{"formula": "gas-phase ion-pair dissociation e⁻ + C₂F₅CH₂OH → CF₃CF₂CHOH⁺ + H⁻ + e⁻", "case": "parent molecule: 2,2,3,3,3-pentafluoro-1-propanol", "xc": "PBE0-D3(BJ)//ωB97X-D3(BJ)", "remark": "not checked against measurements", "thermodynamic energy threshold E_thr at 0 K [eV]": 11.49}